{"compound": "bare Ru(0001) surface", "system": "Se atom (bonded to 2 H, and to Ru of the surface) of intact adsorbed H2Se, θ = 0.99 nm⁻²", "method": "RPBE ΔSCF on r²SCAN+rVV10 geometries", "remark": "its lab check passed, but had no case like this; its calibration, in a metal, may not carry over; at best metastable, as a reacted form is lower", "Fermi-referenced Se 3d5/2 XPS binding energy calibrated to a single measured peak [eV]": 55.88}
{"compound": "low-cristobalite SiO₂ (101) facet terminated by single silanols at 4.9/nm²", "system": "Se atom (in Cl2HHfSe; bonded to H and Hf; accepting an H bond from O) of the adsorbed product of the step O-HfCl3* + H2Se → O-HfCl2(SeH)* + HCl (earlier: HfCl4 binds at O-H and loses Cl as HCl), θ = 0.61 nm⁻²", "method": "HSE06 ΔSCF on r²SCAN+rVV10 geometries", "remark": "its lab check passed, but had no case like this; its calibration, in a metal, may not carry over; the product may have lower forms", "Se 3d5/2 core ionization energy (relative to the vacuum level of the surface with no adsorbate, calibrated using one experimental peak) [eV]": 60.42}
{"compound": "surface-hydroxylated m-HfO₂(1̄11) (2.3 OH_t and 2.3 OH_br per nm²)", "system": "Se atom (in HSe; bonded to H, and to Hf of the surface; accepting an H bond from O) of reacted H2Se (split into HSe (on Hf) and H (on O)), θ = 0.76 nm⁻²", "method": "PBEsol ΔSCF on r²SCAN+rVV10 geometries", "remark": "its lab check passed, but had no case like this; its calibration, in a metal, may not carry over; other products may be lower", "Se 3d5/2 core ionization energy (relative to the vacuum level of the surface with no adsorbate, calibrated using one experimental peak) [eV]": 58.83}